First-principles data

[MACE-MPA-0 (machine-learned potential)] Mg3 S2 Se4 Zn3 (Cm), +2% axial strain in the [010] direction: strain energy = 1.666 meV/atom, axial stress under uniaxial loading (tensile positive) = 1.088 GPa